First-principles data

- ZnEt2 adsorbed on fluorinated monoclinic HfO2(-111), with 18.3 F per nm², coverage 0.76 × 10¹⁴ cm⁻², molecular state: r²SCAN+rVV10 (remark: the surface is metastable, as it has a lower form; a bond of the surface opens) d_min(H_ads-Hf_surf) 2.31 angstrom, largest change in Zn–C bond distance upon adsorption 0.027 angstrom, largest change in C–H bond distance upon adsorption 0.012 angstrom